Crystal & Symmetry & Case & Functional & Remark & Result \\
\hline
tetragonal ordered Mg$_{0.25}$Zn$_{0.75}$Co & P4/mmm, #123 & - & r²SCAN & - & formation enthalpy 0.06 eV per atom \\
Co3Ge2Se2 & R-3m & - & MACE-MPA-0 (machine-learned potential) & - & min. optical phonon freq. at Γ (imag. as negative) -93.98 cm⁻¹ \\
cubic CuTa & Pm-3m, #221 & - & HSE & doubtful & mean Fermi speed 3.802 10⁵ m/s \\
RhSn2 & Cmce & -2% uniaxial strain along [100] & HSE & - & strain energy E$_s$ 3.982 meV/atom; longitudinal stress in uniaxial tension (+) or compression (−) -3.008 GPa \\
cubic Ga$_6$Zr & Fm-3m, #225 & - & OFR2 & - & calculated energy band gap 0.00 eV \\
orthorhombic La$_3$MgN & Pmmm, #47 & - & HSE & - & B$_0$ 42 GPa \\
orthorhombic Al$_5$Cu$_6$Ta & Cmmm, #65 & +2.4% (001) biaxial strain, out-of-plane dimension fixed & mBEEF & - & electronic density of states near the Fermi level (within about 0.4 eV) 0.397 states/eV per atom \\
hexagonal Co$_2$Ga$_3$Hf$_3$ & P-62m, #189 & - & r²SCAN & - & electronic density of states near the Fermi level (within about 0.2 eV) 0.483 states/eV per atom \\